Simulation summary

According to r2SCAN on r2SCAN+rVV10 geometries, a surface Ta atom (bonded to H and 5 N; 0.6 Å below the adsorbate-free surface's top heavy atom; one of 3 alike) beside intact adsorbed SiH3(NiPr2) on structurally distorted (100)-oriented cubic TaN with a bare surface (at a coverage of 0.65/nm²) (remark: the thin slab distorts; the surface is metastable, as it has a lower form; at best metastable, as a reacted form is lower) has a Bader effective charge of tantalum in the ground state of 1.74 e, a Bader atomic charge q(Ta) in the core-hole final state, hole charge counted of 1.23 e and a highest minus lowest initial-state Ta 4f7/2 core-level shift (CLS) among like atoms of 0.08 eV.
At the DFT (r2SCAN) level, a Ta atom (bonded to 6 O at 1.81 to 2.24 Å; 3.1 Å into the amorphous Ta2O5 from the electrode's outer plane) in a stack of TiN(001)/a-Ta₂O₅/TiN(001) stack (remark: one small model of the interface) shows a Bader atomic charge QB(Ta) in the electronic ground state of 3.00 e and an electron gain Δn at the core-hole site (bands within ~1 eV of EF) of 0.77.